DFT results

Q: What does PBEsol give for rhombohedral Rh3In4 (space group #166)?
A: The lowest Γ-point phonon frequency excluding acoustic modes (imaginary reported as negative) is 78.62 1/cm.

Q: What does r2SCAN give for V_Y (q = 0) (site 2 of 2) in monoclinic YIn3 (space group #12) (simulation box of 36 atoms)?
A: The mean outward relaxation of the nearest neighbours around the defect is -0.126 angstrom and the maximum host-atom displacement is 0.147 angstrom.

Task: estimate the HSE06 result for a (110) film of Ta4WRu (about 9 Å thick, with Os for the outermost Ru).
Answer: DOS within ~0.2 eV of EF 0.492 states/eV per atom

Q: What does PET-OMat-S (machine-learned potential) give for Y7Pd2S2 (space group Imm2)?
A: The Hill-averaged shear modulus GH is 27.60 GPa, the Hill Young's modulus EH is 71.57 GPa, the Hill-averaged Poisson ratio is 0.297, the longitudinal sound velocity vl (polycrystalline) is 4.162 km s⁻¹, the speed of sound (shear waves, polycrystal) is 2.238 km s⁻¹ and the ΘD (elastic) is 255.7 K.

Task: estimate the r2SCAN result for the trigonal Ir2InO6(11-20) surface (space group #162) (d_slab = 5.1 Å).
Answer: EA 5.62 eV

Q: What does r2SCAN give for La2NiPtSn (space group Pm)?
A: The density ρ is 8.958 g/cm^3, the average nearest-neighbor distance is 2.811 angstrom, the average nearest-neighbor distance around Ni (CN = 9) is 2.943 angstrom and the average nearest-neighbor distance around Pt (CN = 9) is 2.967 angstrom.

Q: What does PBEsol give for V_P (q = 0) (next to 4 Ga) in monoclinic In2Ga3P3Sb2 (space group #8) (30-atom cell, μi = μi(pure element)) (remark: doubtful)?
A: The E_form is 1.79 eV.

Task: estimate the HISS result for the monoclinic HgZn4S3Te2(010) surface (space group #8) (d_slab = 8.1 Å).
Answer: calculated minimum vertical band gap 2.985 eV

Task: estimate the HSE06 result for Co_Cr (q = 0) in tetragonal CrCo2Zn2 (space group #139) (25-atom cell, μi = μi(pure element)) (remark: doubtful: it includes the strain energy of another functional's geometry).
Answer: E_form -0.39 eV

Q: What does r2SCAN give for tetragonal HfZrPt2 (space group #99)?
A: The DOS within ~0.4 eV of EF is 0.782 states/eV per atom, the Hill-averaged shear modulus GH is 46.65 GPa, the Hill Young's modulus EH is 126.2 GPa, the C11 is 189.3 GPa, the C12 is 101.3 GPa and the C13 is 123.9 GPa.

Q: What does HSE06 give for Hf8Sn (space group I4/mmm) (remark: doubtful: it includes the strain energy of another functional's geometry)?
A: The heat of formation is -0.09 eV atom⁻¹.

Task: estimate the HSE06 result for the orthorhombic Pd3NiZn2(010) surface (space group #65) (d_slab = 12.7 Å) (remark: doubtful: it includes the strain energy of another functional's geometry).
Answer: surface energy per unit area 1.31 J/m²

Task: estimate the r2SCAN result for the (110) surface of ScTiO (space group P4/nmm) (8.9 Å film).
Answer: E_vac − EF 3.16 eV

Task: estimate the PBEsol result for Pt7Ni2 (space group P-31m).
Answer: net magnetization 0.36 μB per atom

Q: What does LDA give for the trigonal Ca2SnTe3(11-20) surface (space group #164) (d_slab = 6.7 Å) (remark: doubtful: it includes the strain energy of another functional's geometry)?
A: The surface energy per unit area is 0.74 J/m².

Task: estimate the HSE06 result for cubic MgScRhZn (space group #216).
Answer: DOS within ~0.4 eV of EF 0.496 states/eV per atom

Q: What does OFR2 give for Pb_Pt in moncheite (PtTe2) (1/9 substitution) (remark: doubtful: it includes the strain energy of another functional's geometry)?
A: The substitution energy is 1.71 eV.

Q: What does HSE06 give for Co_Ni in rhombohedral Ba3NiO4 (space group #167) (1/4 substitution)?
A: The calculated HOMO-LUMO gap is 2.764 eV, the M_tot per cell is 9 μ_B and the largest on-site spin moment is 2.508 μ_B.

Task: estimate the r2SCAN result for cubic Ti4FeRu3Al8 (space group #215) (remark: doubtful).
Answer: average electron effective mass 0.50 m_0

Q: What does r2SCAN give for the hexagonal Ta2RuFe3(10-10) surface (space group #194) (d_slab = 12.4 Å)?
A: The net magnetization is 1.20 μB per atom.

Q: What does LDA give for orthorhombic BiSbTe3 (space group #31)?
A: The harmonic mean of the directional hole effective masses is 0.503 m_0.
In experiments on BiSbTe3 (R-3m), the hole mass is 0.14 m_e (single crystal, cyclotron mass, p-type metallic sample, Shubnikov-de Haas oscillations).

Q: What does LAK give for Ca_i (q = 0) in trigonal CaLaAl2Si2 (space group #164) (simulation box of 24 atoms)?
A: The DOS within ~0.4 eV of EF is 0.348 states/eV per atom.

Task: estimate the r2SCAN result for V_Hf (q = 0) in cubic HfCrFeAl (space group #216) (simulation box of 32 atoms) (remark: doubtful).
Answer: mean outward relaxation of the nearest neighbours around the defect -0.411 angstrom and maximum host-atom displacement 1.141 angstrom

Q: What does HSE06 give for monoclinic In2S3 (space group #9)?
A: The calculated band gap is 2.74 eV.
Experimentally, In2S3 (β, I41/amd) has a band gap of 2.1 eV (indirect).

Task: estimate the AM05 result for the monoclinic BiVO4(100) surface (space group #5) (d_slab = 6.3 Å).
Answer: EA 4.47 eV

Task: estimate the rev-vdW-DF2 result for a sheet of Hf3VTe8 (space group R-3m) (1 layer) (remark: doubtful).
Answer: cleavage energy Ecl 0.33 J/m²

Q: What does HSE12 give for orthorhombic LiCaSb (space group #62)?
A: The calculated band gap is 1.31 eV.

Task: estimate the GAM result for Co_Ni (next to 3 Al, 1 Cu, 3 Ni and 4 Ti) in trigonal Ti2Ni3CuAl2 (space group #156) (1/12 substitution) (remark: doubtful: it includes the strain energy of another functional's geometry).
Answer: substitution energy 0.46 eV

Q: What does r2SCAN give for the tetragonal Ba2SrGa(110) surface (space group #123) (d_slab = 8.7 Å)?
A: The DOS within ~0.2 eV of EF is 0.905 states/eV per atom.

Q: What does r2SCAN give for the monoclinic In2Al3PAs4(010) surface (space group #8) (d_slab = 4.1 Å)?
A: The EA is 3.53 eV.

Task: estimate the HSE06 result for Cd_In in monoclinic Ag2In2S3Se (space group #5) (1/12 substitution).
Answer: calculated max. energy gap near EF 1.325 eV and calculated HOMO-LUMO gap 0.000 eV

Task: estimate the MACE-MPA-0 (machine-learned potential) result for orthorhombic CoNiAl3 (space group #44).
Answer: bulk modulus B 124 GPa